Computed values

| Crystal | Symmetry | Case | Theory | Remark | Result |
|---|---|---|---|---|---|
| CuHg2InTe4 | Cm | - | DFT-PBEsol | - | avg. NN distance at the Te site (4 neighbors) 2.757 Å |
| lead magnesium selenide (Pb3MgSe4) | P4/mmm, No. 123 | - | DFT-PBEsol | - | ΔH_f -0.7 eV atom⁻¹ |
| strontium aluminum zinc silicide (SrAlZn2Si2) | P-3m1, No. 164 | - | DFT-r2SCAN | - | electronic density of states near the Fermi level (within about 0.2 eV) 0.280 states/eV per atom; directionally averaged bare plasma frequency 6.327 eV; Drude ħω_p (ab-plane component) 7.477 eV; bare c-axis plasma frequency ω_p,c 2.879 eV; ρ × λ (directional average) 14.05 10⁻¹⁶ Ω m²; basal-plane ρλ 10.62 10⁻¹⁶ Ω m² |
| L12 CrPd3 | - | sheared by +6.75% between the [110] and [001] axes | SevenNet-0 (machine-learned potential) | not the ground state; without LO-TO splitting | top zone-centre optical mode 201 cm^-1 |
| SrCuSn | P63/mmc | - | DFT-r2SCAN | - | phonon contribution to the basal-plane electrical resistivity at 300 K 22.41 uOhm cm; c-axis electron-phonon resistivity at 300 K 402.0 uOhm cm; λ_e-ph 0.529; electron mean free path at 300 K 6.113 nm |
| magnesium silicide (MgSi) | Pnma, No. 62 | - | BLYP | doubtful: it includes the strain energy of another functional's geometry | ΔH_f 0.0 eV atom⁻¹ |
| Li2ScTlS2Se2 | P1, No. 1 | uniaxial strain ε = -1.5% along [010] | DFT-r2SCAN | - | ΔE vs. the undeformed cell 0.332 meV atom⁻¹; uniaxial normal stress (compression negative) -0.283 GPa |
| Sc2Zr2FeRuCo2 | I4mm, No. 107 | (001) in-plane biaxial strain of +2.4% | DFT-PBEsol | without LO-TO splitting | top zone-centre optical mode 308 cm^-1 |
| ordered Ba0.5Sr0.5Si2 | F-43m, No. 216 | - | DFT-r2SCAN | - | ΔH_f -0.2 eV atom⁻¹ |
| Mg2BiPO6 | Cmcm, No. 63 | - | DFT-r2SCAN | - | unit-cell parameter a 7.802 Å; unit-cell edge length b 11.94 Å; unit-cell parameter c 5.284 Å; mass density 5.189 g/cc; ⟨d_NN⟩ 1.787 Å; P–neighbour distance averaged over the 4 closest atoms 1.540 Å |
| intermetallic V8Au | I4/mmm, No. 139 | - | DFT-HSE06 | - | theoretical band gap E_g 0.0 eV |
| Ti2CSi MAX phase | - | (0001) in-plane biaxial strain of +1.5% | DFT-r2SCAN | doubtful | electronic density of states near the Fermi level (within about 0.2 eV) 0.380 states/eV per atom |